DFT results

| Crystal | Space group | Theory | Remark | Heat of formation [eV/atom] | lab value |
|---|---|---|---|---|---|
| ordered K0.5Na0.5MgGe2O5F | C2/m, #12 | HSE06 | - | -2.2 | - |
| In6PSb3As2 | C2, #5 | r2SCAN | - | -0.3 | - |
| Pd3TeS3Se2 | Cm, #8 | vdW-DF-cx | doubtful: it includes the strain energy of another functional's geometry | -0.3 | - |
| VW3C2Si2 | P3m1, #156 | r2SCAN | - | -0.1 | - |
| PdCa3As4 | Immm, #71 | r2SCAN | - | -1.0 | - |
| Ga3ZnY4 | P4/mmm, #123 | PET-OMat-S (machine-learned potential) | - | -0.6 | - |
| GaAgCdSe2S | P1, #1 | LDA | doubtful: it includes the strain energy of another functional's geometry | -0.5 | - |
| ordered SiSe1.5S0.5 | P21, #4 | rVV10 | - | -0.5 | - |
| PbGe4SeTe4 | I4/mmm, #139 | r2SCAN | - | -0.1 | - |
| GaZn2AgTe4 | I-42m, #121 | MACE-MPA-0 (machine-learned potential) | - | -0.4 | - |
| LuAlBr6 | C2 | PET-OMat-S+D3(BJ) (machine-learned potential) | - | -1.8 | - |
| CoSbS4 | C2/m, #12 | r2SCAN+rVV10 | - | -0.4 | - |
| AgGa3As2Te2 | P-4m2 | LDA | - | -0.2 | - |
| Au2InAg | Pmm2, #25 | HSE06 | - | -0.1 | - |
| CdAg2GeTe2Se2 | C2, #5 | MS0 | - | -0.2 | - |
| ordered HfSn0.5Si0.5O4 | Cmm2, #35 | r2SCAN | - | -3.0 | - |
| wolframite-type MoZnO4 | - | optB86b-vdW | - | -2.0 | MoZnO4 (P-1): formation enthalpy -1139.7 kJ/mol, or -1.9687 eV/atom |
| FeLiSeS | I212121, #24 | PBEsol | not the ground state; doubtful | -0.5 | - |
| K2TeO3 | P321, #150 | r2SCAN | - | -1.6 | - |
| RbNaO | R-3m | AM05 | doubtful: it relaxed to a cell whose proportions differ from the given one's by over 8% | -1.2 | - |
| ordered Zr0.5Hf0.5S1.5Te0.5 | P3m1, #156 | LDA | - | -1.5 | - |
| NbTaCN | P-6m2, #187 | HSE06 | doubtful: it includes the strain energy of another functional's geometry | -0.8 | - |
| PdAg2Mg6 | P-3m1, #164 | rMS-RPBEl | - | -0.3 | - |
| AuPd2V | P4/mmm, #123 | rev-vdW-DF2 | - | -0.2 | - |
| Cu2ZnPbS4 | I-42m | PBEsol | - | -0.4 | - |
| Y2InSc3O6 | C2/m | HSE06 | - | -2.6 | - |
| Zr2SiP3 | P-4m2, #115 | PBEsol | - | -1.0 | - |
| TiZrGeS6 | P3m1, #156 | rVV10 | - | -1.1 | - |
| K2CN2 | C2/m, #12 | SCAN | doubtful: it includes the strain energy of another functional's geometry | -0.6 | - |
| ZrRuCu2 | P4/mmm | HSE06 | doubtful: it includes the strain energy of another functional's geometry | -0.3 | - |
| InAgPdPt | Pmmm, #47 | PBEsol | - | -0.4 | - |
| In2Cu2NiCo3 | Fmmm, #69 | r2SCAN | - | 0.1 | - |